{"compound": "InO3V", "space_group": "R3c, No. 161", "method": "hybrid DFT (HSE06)", "remark": "doubtful: it includes the strain energy of another functional's geometry", "formation energy referenced to the R-3c phases of In2O3 and V2O3 [meV/atom]": 24.78}